Simulation summary

According to DFT (r2SCAN), YPtGe in Amm2 has a net magnetic moment of 0.00 μB/atom.

According to DFT (r2SCAN), MnTc₃V₂ in P-3m1 has a net magnetic moment of 0.42 μB/atom.

At the DFT-PBE level, Al₃FeZr₂ in R-3m shows a net magnetic moment of 0.27 μB/atom.

According to DFT-PBE, MoSi2-type FeAl2 in I4/mmm has a net magnetic moment of 0.00 μB/atom.